DFT results

Compound, Symmetry, Theory, Spin-splitting energy ΔE (VB) [meV], Coefficient α of the SOC-induced valence-band spin splitting [eV Å], Conduction-electron spin splitting [meV], Conduction-band spin-splitting constant α [eV Å]
YAuOS, P2221, r2SCAN + SOC, 0.00, 0.23, 5, 0.20